| compound | case | theory | remark | result |
|---|---|---|---|---|
| isolated neutral K–W diatomic system | lowest electronic state found, unrestricted calculation | scalar-relativistic r2SCAN | - | excess of α over β electrons at an interatomic distance of 2.2 Å 5; excess of α over β electrons at an interatomic distance of 2.4 Å 5; excess of α over β electrons at an interatomic distance of 2.6 Å 5; excess of α over β electrons at an interatomic distance of 2.8 Å 5 |
| an isolated pair of neutral Al and Ag atoms | lowest electronic state found, spin-unrestricted | scalar-relativistic LDA | unlike r2SCAN's | excess of α over β electrons at an interatomic distance of 1.3 Å 0.00; excess of α over β electrons at an interatomic distance of 1.4 Å 0.00 |